| formula | space group | case | method | remark | result |
|---|---|---|---|---|---|
| first intermediate in the aqueous cleavage of the Ge-Sn bond of GeF3-SnH3 (a cluster model of GeSn) by F⁻ | - | 3 further explicit waters, etchant at 1 mol/L, associative path; at this point: adduct | B3LYP-D4/C-PCM | - | d(Ge–Sn) for the bond to the leaving group 2.632 Å |
| bare, unpassivated (110) RuAl | - | surface Ru atom (bonded to 6 Al and 4 Ru, and to C and Ga of the adsorbate; 0.2 Å above the adsorbate-free surface's top heavy atom) beside reacted GaMe3 (split into CH3Ga (on Ru), CH3 (on Ru) and CH3 (on Al and Ru)), coverage 1.00 per nm² | PBEsol ΔSCF on r2SCAN+rVV10 geometries | its lab check passed, but had no case like this; its calibration, in a metal, may not carry over; other products may be lower | Ru 3d5/2 XPS peak position on a Fermi-referenced binding-energy scale calibrated with one measured line 278.98 eV |
| bare GaN(10-10) | - | O atom (in Cl2MoO2; bonded to Mo, and to Ga of the surface) of reacted MoO2Cl2 (split into ClMoO2 (on Ga and N) and Cl (on Ga)), coverage 1.01 per nm² | r2SCAN on r2SCAN+rVV10 geometries | other products may be lower; less sure, as electrons probably drifted into a level that the hole pulls down | atoms-in-molecules (AIM) charge on O with the core vacancy present and its charge counted -0.66 e; core-hole-induced increase in the adsorbate's Bader electron count (overestimates CT) 0.39 |
| the gas-phase dissociative electron attachment e⁻ + SnO(OH)2 → SnO(OH)⁻ + OH | - | - | ωB97M-V//ωB97X-D3(BJ) | not checked against measurements | thermodynamic threshold (T = 0 K) 0.12 eV |
| Al | Fm-3m | under a constant hydrostatic tension of 2 GPa, in tension along [100], other stresses relaxed, stress and strain counted from the hydrostatic state | PBEsol | not checked against measurements; in r2SCAN an instability sets in before the peak | tensile σ_ideal (first true-stress peak) 11.4 GPa; engineering strain corresponding to the ideal tensile strength 35 % |
| clean (0001) surface of ruthenium | - | F atom (bonded to Ta; F-Ta 1.87 Å) of intact adsorbed TaF5, coverage 0.99 per nm² | PBEsol ΔSCF on r2SCAN+rVV10 geometries | not checked against measurements | F 1s BE shift (adsorbate-free surface's work function added, ref. Ta-bound F in TaF5 gas, 1.88 Å from its non-H neighbor) -3.03 eV |
| wurtzite ZnO alloyed with Li and Al at 16.7% and 16.7% of the cation sites, respectively | - | stress-free, one quasi-random Zn32Li8Al8O48 cell, single domain | PBEsol | not checked against measurements | 33 component of the piezoelectric stress tensor e 1.23 C/m²; 31 component of the piezoelectric stress tensor e -0.53 C/m²; 15 component of the piezoelectric stress tensor e -0.47 C/m²; piezoelectric modulus e31,f of a laterally clamped film -1.12 C/m² |
| α-cristobalite SiO2(101) with 4.9 single silanols per nm² | - | C atom (in a molecule with no bond to the surface; bonded to 3 H and C) of intact adsorbed EtOH, coverage 0.61 per nm² | r2SCAN+rVV10 | - | interatomic distance between bonded C and H atoms 1.09 Å; bonded C–C distance 1.51 Å; vertical position with respect to the top non-H surface atom prior to adsorption 2.9 Å |
| t-ZrO2 | - | Ce_Zr defect | r2SCAN with HSE06 band edges | less sure for a partly filled d or f shell; the host's gap may be too narrow; not checked against measurements | acceptor ionization energy (-1/0) 3.99 eV; Ec − ε(-1/0) 1.72 eV |
| the gas-phase reaction [AlH2(OtBu)]2 → 2 AlH2(OtBu) | - | - | a collision-limit estimate on CCSD(T)//PBE0-D3(BJ) | not checked against measurements | common logarithm of an upper bound on the high-pressure-limit rate constant in s⁻¹ at 200 °C -7.8; common logarithm of an upper bound on the high-pressure-limit rate constant in s⁻¹ at 300 °C -2.8; common logarithm of an upper bound on the high-pressure-limit rate constant in s⁻¹ at 400 °C 0.7 |
| clean Si(100)-p(2×2) buckled-dimer surface after addition of 10.2 F atoms per nm² | - | recoil ejection of SiF2 from the surface, kick along the outward normal to the group SiF2 as a whole, which has 2 Si-Si bonds to the surface and whose Si lies 1.49 Å below the highest atom, 1.18 nm² cell at 0 K | r²SCAN | - | mean length of its Si-Si bonds to the surface (before the kick) 2.34 Å; mean Si-F bond length within the group (before the kick) 1.60 Å; sum of Bader charges over the group's atoms prior to recoil -0.15 e |
| zero-bias junction of w-AlN(0001) with Si-terminated CoSi2(111) on both sides | - | 8 cation planes thick, fluorite-type CoSi2 strained to fit the film, abrupt single-domain model, planes counted from the interface that the polarization points away from | r2SCAN+rVV10 | not checked against measurements; an electrode reconstructed | cation–anion polar displacement along the film normal in cation plane 7 0.59 Å; cation–anion polar displacement along the film normal in cation plane 8 0.63 Å |